Calculated properties

formula, functional, remark, result
F-43m InAs(110) on P-4m2 AlInAs2(100) [zincblende (110)], r²SCAN+rVV10 with HSE06 band edges, not checked against measurements, valence band offset E_v(film) − E_v(substrate) 0.21 eV; conduction band offset E_c(film) − E_c(substrate) -0.90 eV
cubic MgO (100) on top of rhombohedral B6As (10-11), r²SCAN+rVV10, -, separation work 0.43 J/m^2; shortest distance across the interface 2.74 angstrom; dipole-induced potential shift at the interface -0.22 eV
Co3Nb gate electrode on a-Al2O3, r2SCAN, a learned potential made the glass; this method failed a lab check: effective work function on HfO₂, effective work function (EWF) 4.370 eV
cubic MgTe2 (110)/tetragonal AlInAs2 (100) [zincblende (110)], r²SCAN+rVV10 with HSE06 band edges, -, valence band offset E_v(film) − E_v(substrate) -0.32 eV; conduction band offset E_c(film) − E_c(substrate) 0.02 eV
cubic ZrW2 (111) contact on orthorhombic FeAs2 (001), r²SCAN+rVV10 with HSE06 band edges, this method failed a lab check: a barrier's change between two metals on one substrate, electron barrier height 0.79 eV; hole barrier height 0.54 eV
β-(Al0.125Ga0.875)2O3/β-(Al0.375Ga0.625)2O3 (substrate: β-(Al0.375Ga0.625)2O3(−201)), a dielectric-dependent hybrid with spin–orbit coupling, -, conduction band offset E_c(second layer) − E_c(first layer) 0.410 eV; theoretical band gap of the first layer 5.419 eV; theoretical band gap of the second layer 5.946 eV
cubic CoSi2 (110) on top of hexagonal MgB2 (10-11), r²SCAN+rVV10, -, separation work 2.86 J/m^2; shortest distance across the interface 2.11 angstrom; work function of the film minus that of the substrate 1.38 eV
Fd-3m TiW(110) [bcc (110)] on I-42d CuAlS2(110), r²SCAN+rVV10, -, shortest distance across the interface 2.43 angstrom; dipole-induced potential shift at the interface 0.30 eV
cubic NbRh3 (110) contact on cubic BeTe (110), r²SCAN+rVV10 with HSE06 band edges, this method failed a lab check: a barrier's change between two metals on one substrate, electron barrier height 1.73 eV; hole barrier height 0.65 eV
hexagonal Ti2AlN (0001) on top of hexagonal Ba4Ta2O9 (0001), r²SCAN+rVV10, -, shortest distance across the interface 3.42 angstrom; dipole-induced potential shift at the interface 1.45 eV
InGaAs2 (110)–MoNi4 interface, r2SCAN, -, interfacial energy 0.77 J/m^2
monoclinic TiO (20-1) contact on cubic AlSb (100), r²SCAN+rVV10 with HSE06 band edges, this method failed a lab check: a barrier's change between two metals on one substrate, electron barrier height 0.91 eV; hole barrier height 0.65 eV